| compound | symmetry | case | method | remark | result |
|---|---|---|---|---|---|
| gas-phase DEA reaction SiFBr2 + e⁻ → SiBr2 + F⁻ | - | - | CCSD(T)//ωB97X-D3(BJ) | not checked against measurements | thermochemical threshold at 0 K 1.29 eV |
| gas-phase reaction BHMe2 → BHMe + Me | - | - | a collision-limit estimate on ωB97M(2)//PBE0-D3(BJ) | not checked against measurements | log10 of the upper limit to the high-pressure-limit rate constant (s⁻¹) at 200 °C -30.5; log10 of the upper limit to the high-pressure-limit rate constant (s⁻¹) at 300 °C -22.0; log10 of the upper limit to the high-pressure-limit rate constant (s⁻¹) at 400 °C -16.0 |
| SiO2-covered Si3N4 | - | model's 8 N atoms bonded to two Si and one H in the amorphous Si3N4 in a stack | PBEsol on HSE06 geometries | atoms' shifts narrowly missed their lab check; one small model of the interface | mean initial-state ΔBE(N 1s) relative to the a-Si3N4 interior average -0.14 eV; lowest initial-state shift ΔEB of the N 1s level relative to its mean in the interior of the amorphous Si3N4 -0.51 eV; maximum initial-state N 1s core-level shift relative to the mean line inside the amorphous Si3N4 0.20 eV |
| aqueous-phase [Zn(C6H5O7)(H2O)3]− | - | octahedral, singlet, ligand bound by 1 alcohol OH and 2 carboxyl O, protonated at coordinated alcohol O; ligand, in any protonation state: citrate | ωB97M-V/SMD//B3LYP-D4 with no outer waters | - | orbital energy of the HOMO -9.564 eV; lowest virtual orbital energy εL (possibly a diffuse state) 0.478 eV; solvation free energy (continuum model) -486.9 kJ mol⁻¹; electric dipole moment with respect to the center of mass 26.85 D |
| ZrSiO4 | I41/amd | interstitial Cu | DD-RSH-CAM | a lower state may be missing; the carriers may be the host's own; this method missed its lab check on levels | 0–0 transition energy for hole capture starting from charge state +1 4.09 eV; Franck–Condon shift for hole capture at charge +1 1.67 eV; average phonon energy for hole capture in charge state +1 65 meV; classical hole capture barrier (q = +1) 0.88 eV; PL peak position for radiative hole capture by the +1 charge state 2.42 eV; emission linewidth at 300 K for hole capture by the +1 charge state 0.84 eV |
| wurtzite GaN with Be on 8.33% of the cation sites and Sn on 8.33% of the cation sites | - | stress-free, one quasi-random Ga40Be4Sn4N48 cell, single domain | r2SCAN+rVV10 | not checked against measurements | piezoelectric tensor element e33 0.82 C m⁻²; piezoelectric tensor element e31 -0.45 C m⁻²; piezoelectric tensor element e15 -0.30 C m⁻²; effective piezoelectric stress coefficient e31,f of a clamped film -0.65 C m⁻² |
| aqueous-phase Si–C scission by OH⁻ in the Si(CH2SiH3)2(OH)-CH2SiH3 cluster model of SiC or SiCO | - | 3 extra explicit H2O, [etchant] = 1 M, associative pathway | ωB97M-V/SMD//B3LYP-D4 | this method missed its lab check | electronic energy change on forming the reactant complex from the isolated reactants -71.8 kJ mol⁻¹; electronic energy of the first saddle point (Si–O bond formation) measured from the separated reactants -9.9 kJ mol⁻¹; electronic energy of the intermediate adduct with respect to the isolated reactants -27.5 kJ mol⁻¹; electronic energy of TS2 (Si-C bond cleavage and H transfer) relative to the separated reactants 47.0 kJ mol⁻¹; electronic energy of the post-reaction complex with respect to the separated reactants -149.4 kJ mol⁻¹ |
| Si2H6 adsorbed on Si-terminated HfSi(210) (axes b < c < a) | - | - | RPBE//rev-vdW-DF2 | the same calculation in rev-vdW-DF2 missed its lab check on binding energies | Gibbs adsorption energy within the harmonic approximation at 200 °C and 10 Pa 0.63 eV; Gibbs adsorption energy within the harmonic approximation at 300 °C and 10 Pa 0.90 eV; Gibbs adsorption energy within the harmonic approximation at 400 °C and 10 Pa 1.17 eV |